First-principles data

| Compound | Symmetry | Functional | Remark | Result |
|---|---|---|---|---|
| tetragonal SrCr₃Ga₅ | P4/nmm | DFT-r2SCAN | the magnetic order is undecided | magnetization M 0.52 Bohr magnetons per atom |
| B6As | R-3m | the RPA on formation and cohesion (on r2SCAN's orbitals) | from grey As | E_f (RPA) -0.22 eV per atom |